Simulation summary

A neutral Ta vacancy (4-fold site) in Ta2W2S7Te (space group P1) (24-atom cell, from the pure elements) was studied in rVV10 (remark: doubtful: it relaxed to a cell whose proportions differ from the given one's by over 8%), where its formation energy equals 3.7 eV.

Within PET-OMat-S (machine-learned potential), a neutral missing Sr atom in Au₇Sr₂Zn (space group P4̄m2) (30-atom cell, from the pure elements) is found to have a formation energy of 3.3 eV.

A neutral missing N atom (site 1 of 5) in CN₅Ti₂W₄ (space group P3m1) (48-atom cell, from the pure elements) was studied in r²SCAN, where its formation energy equals 0.1 eV.

Within HSE06, a neutral missing Si atom (site 4 of 9) in Ge₅Si₉Sn₂ (space group P1) (32-atom cell, from the pure elements) (remark: doubtful: it includes the strain energy of another functional's geometry) is found to have a formation energy of 2.1 eV.

A neutral Ba vacancy in Ba2Zn3In2 (space group C2/m) (28-atom cell, from the pure elements) was studied in LDA (remark: doubtful: it includes the strain energy of another functional's geometry), where its formation energy equals 3.2 eV.

A neutral Ta vacancy (site 2 of 2) in Ta5NbRh2 (space group P-4m2) (32-atom cell, from the pure elements) was studied in BEEF-vdW (remark: doubtful: it includes the strain energy of another functional's geometry), where its formation energy equals 3.0 eV.

A neutral missing As atom (next to 4 B) in AlAs₅B₂Ga₂ (space group R3m) (30-atom cell, from the pure elements) was studied in PBEsol (remark: doubtful), where its formation energy equals 4.1 eV.

A neutral Ag vacancy (site 2 of 2) in Ag3Sn (space group I4/mmm) (32-atom cell, Ag-rich) was studied in r²SCAN (remark: doubtful), where its formation energy equals 0.3 eV.

Within r²SCAN, a neutral missing W atom (site 2 of 2) in C₆Hf₂W₃Zr (space group C2/m) (24-atom cell, from the pure elements) is found to have a formation energy of 3.6 eV.

A neutral N interstitial in Ca₃InN₃ (space group Cmcm) (28-atom cell, from the pure elements) was studied in AM05 (remark: doubtful: it includes the strain energy of another functional's geometry), where its formation energy equals 0.8 eV.

A neutral H interstitial in Sc2MnPt9 (space group P4/mmm) (24-atom cell, from the pure elements) was studied in PET-OMat-S (machine-learned potential), where its formation energy equals 0.3 eV.

Within r²SCAN, a neutral P-on-As antisite (next to 2 Al and 2 Ga) in Ga2Al2P3As (space group P1) (32-atom cell, from the pure elements) is found to have a formation energy of -0.2 eV.